Calculated properties

Within PBEsol, orthorhombic strontium zirconium tin oxide Sr2ZrSnO6 (Pmm2) is found to have a conduction-band effective mass of 0.32 mₑ.

Within PBE+D3(BJ), ZrMoPI (Pmm2) is found to have a V/N of 20.5 A^3/atom.